PW6B95-D3(BJ)//ωB97X-D3(BJ) run on reactant complex of the gas-phase reaction MoH2Cp2 + Si(OCH3)(OSiH3)3 → MoH(CH3O)Cp2 + SiH(OSiH3)3, singlet; second reactant: a molecular model of a methoxy group; surface modeled: silica (remark: not checked against measurements) finished: ΔH(298 K) relative to separated reactants = -37.9 kJ/mol
PBE0-D3(BJ)//ωB97X-D3(BJ) run on the product complex of the gas-phase protolysis Ir(Me-amd)(CO)2 + HCl → IrCl(CO)2 + HMe-amd, singlet; HMe-amd: N,N'-dimethylacetamidine, Me-amd: N,N'-dimethylacetamidinate (remark: not checked against measurements) finished: ΔH(298 K) relative to separated reactants = -129.7 kJ/mol
r2SCAN-D4//ωB97X-D3(BJ) run on reactant complex of the gas-phase protolysis Ru(Me-amd)2(CO)2 + (CH3)2NNH2 → Ru(CH3N(CH3)NH)(Me-amd)(CO)2 + HMe-amd, singlet; HMe-amd: N,N'-dimethylacetamidine, Me-amd: N,N'-dimethylacetamidinate (remark: not checked against measurements) finished: ΔH(298 K) relative to separated reactants = -30.9 kJ/mol
PBE0-D3(BJ)//ωB97X-D3(BJ) run on Rh(CH₂CHCH₂)(CO)···H₂S precursor complex on the gas-phase oxidative-addition pathway to RhH(CH₂CHCH₂)(SH)(CO), singlet state (remark: not checked against measurements) finished: ΔH(298 K) relative to separated reactants = -115.6 kJ/mol
ωB97M-V//ωB97X-D3(BJ) run on product complex for the gas-phase ligand-exchange reaction WH₃Cl₃ + SiH₄ → WH₄Cl₂ + SiH₃Cl, singlet state (remark: not checked against measurements) finished: ΔH(298 K) relative to separated reactants = 8.2 kJ/mol
PW6B95-D3(BJ)//ωB97X-D3(BJ) run on intermediate of the gas-phase silylation Ir(EtCp)(CO)2 + SiH4 → Ir(SiH3)(CO)2 + EtCpH, singlet, whose only reacting bonds are the old Ir-C and the new Ir-Si; EtCpH: 1-ethylcyclopentadiene (remark: not checked against measurements) finished: ΔH(298 K) relative to separated reactants = 21.0 kJ/mol
PW6B95-D3(BJ)//ωB97X-D3(BJ) run on reactant complex of the gas-phase addition Mo((CH3)3CN)2Cl2 + NH3 → Mo((CH3)3CNH)((CH3)3CN)(NH2)Cl2, singlet state (remark: not checked against measurements) finished: ΔH(298 K) relative to separated reactants = -62.9 kJ/mol
r2SCAN-D4//ωB97X-D3(BJ) run on the reactant complex of the gas-phase oxidative addition Ir(Me-amd)(CO) + HI → IrH(Me-amd)I(CO), singlet; Me-amd: N,N'-dimethylacetamidinate (remark: not checked against measurements) finished: ΔH(298 K) relative to separated reactants = -115.1 kJ/mol